DFT results

According to HSE, a (10-10) slab of PtB [P-3m1] (10.6 Å thick film) has a calculated VBM–CBM gap of 0.00 eV. According to HISS, a (11-20) slab of YAgSe2 [P-3m1] (8.0 Å thick film) has an E_vac − E_VBM of 6.24 eV. At the HSEsol level, a freestanding sheet of CaFAt [P4/nmm] (2-layer) shows a calculated VBM–CBM gap of 3.92 eV. At the DFT-LDA level, a (101) slab of Y5RuIr4 [P4/mmm] (13.3 Å thick film) shows an E_vac − E_F of 3.03 eV. At the r2SCAN+rVV10 level, a (110) slab of Ru2NiAl3 [P4/mmm] (8.4 Å thick film) shows an E_vac − E_F of 4.91 eV. At the HSE level, O replacing Br in a sheet of RhTeBr (site fraction 1/12) shows a substitution energy E_sub of 1.47 eV. According to r2SCAN+SOC, the (100) surface of Ti3Pd7 [C2/m] (20.6 Å film) (remark: doubtful: it includes the strain energy of another functional's geometry) has a γ_surf of 1.99 J m⁻². At the HSE level, a (110) slab of Y4IrAg3 [P4/mmm] (12.4 Å thick film) shows an E_vac − E_F of 3.37 eV.